- orthorhombic SnHfO4 (Cmmm), (100) face, 16.9 Å thick film: optB88-vdW conduction band minimum below the vacuum level 6.52 eV
- monoclinic Pt3SSe5 (Cm), sheet, 1L nanosheet: PBE+D3(BJ) (remark: doubtful) conduction band minimum below the vacuum level 4.46 eV
- GaAl3O6 (R-3), (11-20) surface, 7.3 Å film: DFT-PBEsol conduction band minimum below the vacuum level 4.30 eV
- AlGa2As3, (11-20) film, thickness ≈ 8 Å, indexed as {110} in the underlying cubic cell: DFT-PBEsol conduction band minimum below the vacuum level 4.15 eV
- MgFeClBr3, sheet: DFT-HSE06 (remark: doubtful) conduction band minimum below the vacuum level 4.07 eV
- LiBGeO4 (I-4), (100) surface, 11.4 Å film: DFT-PBE conduction band minimum below the vacuum level 3.77 eV
- trigonal CdPb2S2Se (P-3m1), (10-10) face, 14.2 Å thick film: PW91 conduction band minimum below the vacuum level 4.02 eV
- monoclinic Bi2Ba2O2Se3 (C2/m), (010) face, 8.3 Å thick film: DFT-PBEsol conduction band minimum below the vacuum level 2.96 eV
- GaAl4P5 (I-4), (100) surface, 8.7 Å film: DFT-r2SCAN conduction band minimum below the vacuum level 4.85 eV
- LiInSe2 (Pna21), (010) surface, 8.6 Å film: PBE+D3 conduction band minimum below the vacuum level 4.16 eV
- orthorhombic CSi2 (Imm2), (100) face, 6.4 Å thick film: RPBE conduction band minimum below the vacuum level 4.72 eV
- In2PSb (P3m1), (11-20) surface, 4.4 Å film: DFT-PBEsol conduction band minimum below the vacuum level 3.69 eV
- orthorhombic BaCl2 (Pnma), (010) surface, 4.7 Å film: HSE06@PBE conduction band minimum below the vacuum level 1.71 eV
- cubic aluminum arsenide (Pa-3), (001) face, 13.9 Å thick film: DFT-PBEsol conduction band minimum below the vacuum level 4.28 eV; vs observed: AlAs (zincblende, F-43m): electron affinity = 3.5 eV (298 K)
- α-cristobalite SiO2 (P41212), (001) surface, 21.1 Å film: HSE06@PBE conduction band minimum below the vacuum level 3.72 eV; vs observed: SiO2 (phase not stated): electron affinity = 0.9 eV
- orthorhombic SnSSe (Imma), (110) face, 8.0 Å thick film: DFT (LDA) conduction band minimum below the vacuum level 5.22 eV